{"compound": "orthorhombic InAl2PAs2(100) surface", "space_group": "Imm2", "system": "4.1 Å thick film", "method": "DFT-PBE", "ionization energy [eV]": 5.53}
{"compound": "monoclinic ZrSn2Se6", "space_group": "C2/m", "system": "isolated sheet, 2L", "method": "DFT (LDA)", "ionization energy [eV]": 5.91}
{"compound": "tetragonal In3P2As(100) surface", "space_group": "I-4m2", "system": "4.3 Å thick film", "method": "DFT-PBE", "ionization energy [eV]": 5.23}
{"compound": "GaAlN2", "space_group": "P3m1", "system": "(11-20) surface, 4.8 Å film", "method": "DFT-PBE", "ionization energy [eV]": 5.44}